Simulation summary

According to PBEsol on HSE06 geometries, Be on Ga's site next to a vacancy of N in wurtzite GaN in P63mc (charge +1, spin 1/2, about C3v symmetry, nucleus: Ga with 4 N at 1.94 to 1.97 Å, 5.26 Å from the atom with the most spin, mean of 3 alike) (remark: this charge is never the stable one; rough, as it's sensitive to the k-mesh; the isotropic part lacks core polarization) has a ⁶⁹Ga isotropic hyperfine coupling of 20.4 MHz and a dipolar hyperfine coupling T(⁶⁹Ga) (A∥ = A$_{iso}$ + 2T) of 0.52 MHz.
According to r2SCAN with half a core hole, an O atom (neighbours Ga at 1.89 Å (which has 3 O), Ga at 1.89 Å (4 O), Zn at 1.95 Å (4 O); 3.06 Å from the defect) at an O vacancy (charge 0; the missing O was bonded to 3 Ga; nearest metals Ga at 1.3 Å, Ga at 1.8 Å, Ga at 2.9 Å, Zn at 3.4 Å and Ga at 3.5 Å) in amorphous gallium zinc oxide with an atomic Ga:Zn ratio of 2:1 (remark: such values missed their lab check; a learned potential made the glass; includes a lasting rearrangement of the glass) has an O K-edge XAS onset shift vs. the same atom in the defect-free structure of -0.56 eV and a shift in the center of gravity of the O K-edge absorption relative to the same atom without the defect of 0.03 eV.